First-principles data

formula & space group & case & method & remark & result & experimental value \\
\hline
rock-salt ZrN & Fm-3m & P substituting for N, 1 in 16 & DFT (PBE) & - & mean density of states in a window of roughly ±0.4 eV centred on E$_{F}$ 0.320 states/eV per atom & - \\
AgGaSeTe (11$\bar{2}$0) surface & P3m1 & t$_{film}$ = 5.8 Å & DFT (PBEsol) & - & valence band maximum below the vacuum level 5.34 eV & - \\
PtAu (11$\bar{2}$0) surface & P$\bar{6}$m2 & t$_{film}$ = 9.7 Å & MACE-MPA-0 (machine-learned potential) & - & surface energy 1.32 J/m^2 & - \\
ordered Mg$_{0.25}$Cd$_{0.5}$Zn$_{0.125}$Hg$_{0.125}$Te & Imm2 & - & DFT (PBE) & - & crystal density 5.299 g/cm3; mean nearest-neighbour distance 2.792 Å; length of lattice vector a 9.249 Å; lattice constant b 9.255 Å; c lattice constant 13.07 Å; mean Zn–neighbor distance (4 nearest neighbors) 2.719 Å & - \\
MnFe$_{3}$Ni$_{12}$ & P4/mmm & nickel-site cobalt (site 2 of 5), with 4.17% cobalt & DFT (PBEsol) & - & length of lattice vector a 3.487 Å; c lattice constant 14.02 Å; doped-site bond distance d$_{avg}$, averaged over the 12 nearest neighbours 2.486 Å; volume change per atom -0.136 % & - \\
CaGa$_{4}$ & C2/m & - & DFT (PBE) & - & length of lattice vector a 6.221 Å; lattice constant b 6.183 Å; c lattice constant 6.169 Å; crystal density 5.112 g/cm3; mean nearest-neighbour distance 2.693 Å; lattice angle β of the conventional cell 119.2 ° & - \\
In2AlNAs2 & Imm2 & (100) surface, 5.8 Å film & DFT (PBE) & - & surface energy 0.47 J/m^2 & - \\
ordered AlP$_{0.75}$As$_{0.25}$ & Amm2 & neutral phosphorus vacancy (site 2 of 2), 32-atom simulation cell, -1.2% equibiaxial strain parallel to (001) & DFT (LDA) & doubtful: the moment doesn't fit the electron count, so bands are partly filled on this k-mesh & total magnetization of the cell 0.642 Bohr magnetons; highest spin moment of any atom 0.038 Bohr magnetons & - \\
Mg$_{3}$SSe$_{2}$ (11$\bar{2}$0) surface & P3m1 & t$_{film}$ = 4.2 Å & HSE06@PBE & - & valence band maximum below the vacuum level 7.11 eV & - \\
indium monophosphide (InP) & - & (110) slab, t$_{film}$ = 6.2 Å & PBE+D3(BJ) & - & surface energy 0.87 J/m^2 & surface energy 0.86 J/m² ((110) face, fracture surface energy) \\
TaNiAl$_{2}$ & I$\bar{4}$m2 & - & WC & - & mean density of states in a window of roughly ±0.2 eV centred on E$_{F}$ 0.756 states/eV per atom; average v$_{F}$ 3.172 10⁵ m/s & - \\
ordered Mg$_{2}$Si$_{0.5}$Ge$_{0.5}$ & P4/mmm & magnesium-site lithium, substituted fraction x = 1/16 & PBE0 & doubtful & total magnetization of the cell 0.250 Bohr magnetons; highest spin moment of any atom 0.041 Bohr magnetons & - \\
Pb4Se3S & Pm-3m & - & DFT (PBEsol) & doubtful: the gap is so narrow that the bands may be crossed or inverted & computed bandgap energy 0.04 eV & - \\
HfWO$_{4}$ (010) surface & Pmmm & t$_{film}$ = 17.1 Å & MACE-MPA-0 (machine-learned potential) & - & surface energy 0.95 J/m^2 & - \\
La$_{3}$Al$_{2}$GaO$_{9}$ & P$\bar{3}$m1 & - & DFT (PBE) & - & mean atomic volume 11.4 Å3/atom & - \\
Ti3Ta3Al2C4 & P-3m1 & neutral Ti interstitial, 48-atom cell, from the pure elements & MACE-MPA-0 (machine-learned potential) & - & formation enthalpy 2.57 eV & - \\
ordered Sn$_{0.5}$Si$_{0.5}$O$_{2}$ & Cmmm & tin-site bismuth, substituted fraction x = 1/4 & PBE+D3(BJ) & doubtful: it includes the strain energy of another functional's geometry & substitution energy E$_{sub}$ 3.47 eV & - \\
ordered BiSbSe$_{1.5}$Te$_{1.5}$ & Cm & - & HSE06@PBE & - & computed bandgap energy 1.10 eV & - \\
LaGa$_{2}$ (001) surface & Imma & t$_{film}$ = 4.2 Å & DFT (r2SCAN) & - & mean nearest-neighbour distance 2.769 Å; extent of the slab's atomic coordinates along the surface normal 2.796 Å; shortest interatomic distance 2.555 Å & - \\
Ti$_{2}$GeO$_{6}$ & C2 & - & revPBE & - & computed bandgap energy 3.81 eV & - \\
lanthanum hexaboride (LaB$_{6}$) & Pm$\bar{3}$m & (111) slab, t$_{film}$ = 4.8 Å & DFT (PBE) & - & valence band maximum below the vacuum level 4.15 eV & - \\
ordered In$_{0.5}$Ga$_{0.5}$S & P$\bar{3}$m1 & sulfur-site arsenic (next to 3 Ga), with 6.25% arsenic & PBE+D3(BJ) & doubtful: the moment doesn't fit the electron count, so bands are partly filled on this k-mesh & total magnetization of the cell 0.562 Bohr magnetons; highest spin moment of any atom 0.100 Bohr magnetons & - \\
PbCdTe$_{2}$ & R$\bar{3}$m & neutral lead-on-cadmium antisite, 28-atom cell, μ$_{i}$ = μ$_{i}$(pure element) & AM05 & doubtful: it includes the strain energy of another functional's geometry & formation enthalpy -0.13 eV & - \\
MnAlGe & - & (100) film, about 8 Å thick, with Hf for the outermost Mn & DFT (PBEsol) & - & WF 3.56 eV & - \\